Computed values

An O atom (in C4H11O2Si; bonded to C and Si) of the adsorbed product of the step O-Si(nPr)(OMe)2* + H2O → O-Si(nPr)(OH)(OMe)* + MeOH (earlier: Si(nPr)(OMe)3 binds at O-H and loses OMe as MeOH) on OH-terminated amorphous SiO2 (4.1 OH nm⁻²) (areal coverage of 0.69 per square nanometer) was studied in PBEsol ΔSCF on r2SCAN+rVV10 geometries (remark: not checked against measurements; one small patch, and a learned potential made the glass; the surface is metastable, as it has a lower form; the product may have lower forms), where its core-level O 1s binding-energy shift (relative to O bonded to C and Si in gaseous Si(nPr)(OMe)3) equals -0.03 eV. an N vacancy with added H near the HfO2/GaN(0001) interface (interface 1 (HfO2 on Ga-polar GaN(0001)), 1.5 Å into the GaN) was studied in HISS (remark: one site in one model; a metastable level in HSE06; the passivant doesn't stay bonded at the defect; includes a wider rearrangement of the stack; its depth differs with its charge; the same calculation in HSE06 missed its lab check), where its transition level above valence band of GaN (+4/+3) equals 3.54 eV, its transition level above valence band of GaN (+3/+2) equals 1.56 eV and its transition level above valence band of GaN (+2/+1) equals 3.92 eV. Ge_Si–O_N in β-Si3N4 [P63/m] (global-minimum configuration found for each charge state) was studied in r2SCAN (remark: not checked against measurements), where its relaxation volume (charge -1, Fermi level at the valence band top) equals 4.2 Å³, its relaxation volume (charge -1, Fermi level at the conduction band bottom) equals 1.9 Å³, its slope of the formation energy with tensile biaxial strain in the (001) plane (charge -1, Fermi level at the valence band top) equals -184 meV/%, its slope of the formation energy with tensile strain under uniaxial stress along [100] (charge -1, Fermi level at the valence band top, minimum over orientations) equals -133 meV/% and its slope of the formation energy with tensile strain under uniaxial stress along [100] (charge -1, Fermi level at the valence band top, maximum over orientations) equals 43 meV/%. A Ni_Ge center in Ge4SeS3 [P-1] (atomically ordered alloy, substitution at the 2i Wyckoff site, 3 neighbouring S atoms, average site–S distance 2.44 Å) was studied in r2SCAN+rVV10, where its unpaired electrons (charge 0) equals 2, its unpaired electrons (charge -1) equals 1, its unpaired electrons (charge -2) equals 0.0, its local moment on the Ni atom (charge 0, in its PAW sphere) equals 1.29 μB and its local moment on the Ni atom (charge -1, in its PAW sphere) equals 0.78 μB. The etch step *Ge + *OH + HCl(g) → *Ge-Cl + H2O(g) (HCl turning OH into H2O; once the site has reacted with 1 HCl) on bare GeO2 rutile (110) (supercell cross-section 1.07 nm²) was studied in rev-vdW-DF2//r2SCAN+rVV10 (remark: not checked against measurements; sensitive to the slab's thickness), where its adsorption energy before reaction (negative if bound) equals -0.50 eV, its reaction energy (from the separated reactants to the separated products) equals 1.46 eV, its reaction energy (from the separated reactants to the separated products, at the best site found) equals 0.57 eV and its reaction energy (from the separated reactants to the adsorbed products, before desorption) equals -0.54 eV. N on O's site next to W on Hf's site in HfZrO4 [Pc] (polar orthorhombic phase, Hf and Zr in alternate (001) planes, charge +3, at a 3-fold site of O, C1 symmetry, local vibrational mode: the 2nd highest of 2) was studied in RPBE at r2SCAN's lattice (remark: its lab check passed, but had no case like this; the structure may be metastable in r2SCAN; may lie within the host's longitudinal optical band), where its harmonic wavenumber equals 809 cm-1. tetragonal (P42/nmc) Hf0.75Zr0.25O2:Sr with Sr at a cation-site fraction of 3.12% and compensating V_O at an O-site fraction of 1.56% (zero external stress, random alloy modelled by one Hf23Zr8SrO63 SQS) was studied in r2SCAN (remark: the same calculation in r2SCAN+rVV10 missed its lab check; the tetragonal cell is distorted, and is tetragonal only on average), where its energy relative to the polar Pca21 phase equals 34.7 meV per formula unit. Within RPBE//r2SCAN+rVV10, the reaction Mn(CNCH3)2* + 2 Cl* → Mn vacancy + MnCl2(CNCH3)2(g) at a top Mn atom (originally bonded to 5 Cl) on MnCl2(10-14) surface (1.58 nm^2 surface supercell) (remark: not checked against measurements; a state may be metastable) is found to have a desorption energy of the etch product of 0.17 eV.